{"compound": "non-crystalline In–Ga–Zn oxide with [In]:[Ga]:[Zn] = 2:1:3", "system": "O atom (bonded to 1 In and 2 Zn; 3.00 Å from the defect) at an O vacancy (charge 0; the missing O was bonded to 2 In, 1 Ga and 1 Zn; nearest metals In at 1.7 Å, Zn at 1.9 Å, Ga at 2.1 Å, In at 2.7 Å and Zn at 3.7 Å)", "method": "HSE06 on r2SCAN geometries", "remark": "such values missed their lab check; a learned potential made the glass", "quadrupole coupling C_Q of ¹⁷O [MHz]": 4.57}
{"compound": "amorphous In-Ga-Zn oxide (In:Ga:Zn = 1:3:6)", "system": "O atom (bonded to 4 Zn; 3.59 Å from the defect) at an O vacancy holding one H (charge +1; as H on metal; the missing O was bonded to 1 Ga and 3 Zn; nearest metals Zn at 1.7 Å, Zn at 2.1 Å, Ga at 2.7 Å, Zn at 2.7 Å and Ga at 3.5 Å)", "method": "HSE06 on r2SCAN geometries", "remark": "such values missed their lab check; a learned potential made the glass", "quadrupole coupling C_Q of ¹⁷O [MHz]": 2.18}